First-principles data

At the r2SCAN-L level, KNaPdS2 (#36) shows an electron effective mass m* of 0.79 mₑ.

At the LAK level, ZnCdAs2O7 (P1) (remark: doubtful: it includes the strain energy of another functional's geometry) shows a ΔEf of -1.6 eV per atom.

According to HISS, neutral S_i in Sr2B2S5 (#1) (supercell size: 36 atoms) has a calculated widest band gap in the vicinity of the Fermi level of 4.007 eV and a calculated energy separation between the highest filled and lowest empty states of 4.007 eV.

According to r2SCAN+rVV10, BaNiO2(1 0 0) (#63) (t_film = 14.1 Å) has a VBM depth below vacuum of 3.1 eV.

At the r2SCAN meta-GGA level, a neutral Ta vacancy (next to 12 Co and 4 Ta) in Ta3NbCo8 (P-4m2) (24-atom cell) shows a mean radial displacement of the defect's first coordination shell (positive outward) of -0.052 Å and a maximum host-atom displacement of 0.187 Å.

At the DFT (PBEsol) level, K substituting for Ti in Ti3Sn (Pm-3m) (1 in 24) shows a ΔE_sub of 3.5 eV.

At the r2SCAN meta-GGA level, a neutral Nb-on-Mo antisite (site 2 of 4) in NbMo15 (Pm-3m) (32-atom cell) shows an electronic density of states near the Fermi level (within about 0.4 eV) of 0.528 states/eV per atom.

At the vdW-DF-C09 level, AgCuAl(0 1 0) (#11) (t_film = 11.0 Å) (remark: doubtful) shows an electronic density of states near the Fermi level (within about 0.2 eV) of 0.255 states/eV per atom.